First-principles data

Within LDA, a sheet of HfSn2Se6 (C2/m) (1 layer) is found to have an electron affinity of 5.85 eV.
The (001) surface of Na3AsS4 (P-421c) (10.8 Å film) was studied in HSE06@PBE, where its electron affinity equals 3.80 eV.